Simulation summary

## La2ScInN (space group P4/mmm)
DFT (r2SCAN) results
computed E_gap: 0.00 eV

## Nb5Ge3 (space group I4/mcm), +1% biaxial strain in the (100) plane
HSE12s results
computed E_gap: 0.00 eV
measured: unstrained Nb5Ge3 (I4/mcm): band gap 0 eV (a metal, no gap)

## Sr₂TeSeV₄O₁₆ (space group C2/m), +1% uniaxial strain along [100]
hybrid DFT (HSE06) results
computed E_gap: 2.46 eV

## RuSe4 (space group C2/m)
rev-vdW-DF2 results
computed E_gap: 0.00 eV

## C₂H₄N₂S₂ (space group P2₁/c), at 3 GPa
r2SCAN+D3(BJ) results
computed E_gap: 2.36 eV

## Au₇AgCoSn₃ (space group Imm2)
HISS results
computed E_gap: 0.00 eV

## W2MnPtNi2 (space group P4mm)
DFT (r2SCAN) results
remark: not the ground state
computed E_gap: 0.00 eV

## MgTa₄InC₂ (space group P-6m2)
hybrid DFT (HSE06) results
computed E_gap: 0.00 eV

## Cd₅BeS₃Te₃ (space group Cm), -1.2% biaxial strain in the (001) plane
r2SCANh results
computed E_gap: 1.72 eV

## Pd₄Tl₃ (space group R-3)
hybrid DFT (HSE06) results
computed E_gap: 0.00 eV

## Sc₅Si₄ (space group C2/m)
hybrid DFT (HSE06) results
computed E_gap: 0.00 eV

## C₁₆H₆Cl₂N₄ (space group P2₁/c), at 3 GPa
r2SCAN+D4 results
computed E_gap: 1.36 eV

## LaRuC₂ (space group P4₁)
vdW-DF results
computed E_gap: 0.00 eV

## CoAlCl₆ (space group C2)
rev-vdW-DF2 results
computed E_gap: 1.24 eV

## TiMo₂Cu (space group P4mm)
hybrid DFT (HSE06) results
computed E_gap: 0.00 eV

## FeCu₃ (space group I4/mmm), on the lattice of FeIr3
hybrid DFT (HSE06) results
computed E_gap: 0.00 eV

## Ga8TeSe4S3 (space group P3m1), -0.8% biaxial strain in the (0001) plane
GW (G0W0 from r2SCAN) results
computed E_gap: 1.36 eV

## Ta4N5 (space group I4/m)
vdW-DF-cx results
computed E_gap: 0.00 eV

## CI4 (space group I-42m), +1.6% uniaxial strain along [110]
rev-vdW-DF2 results
computed E_gap: 0.61 eV

## MgZn3S3Te (space group P3m1)
DFT (LDA) results
computed E_gap: 0.18 eV

## LiZrPdIn (space group P4/nmm)
hybrid DFT (HSE06) results
computed E_gap: 0.00 eV

## MgAg₂GeTe₄ (space group Ama2)
DFT (r2SCAN) results
computed E_gap: 0.28 eV

## Sr3Ge2O7 (space group I4/mmm)
hybrid DFT (HSE06) results
computed E_gap: 3.33 eV

## Cu2ZrS3 (space group P21/m)
HSE06+D3(BJ) results
computed E_gap: 1.39 eV